formula	symmetry	method	remark	energy of mixing from Mg2GeSiN4 and Mg2GeSnN4 in the I-4 structure [meV/atom]
Mg4Ge2SnSiN8	C2	N12-SX	doubtful: it includes the strain energy of another functional's geometry	27.25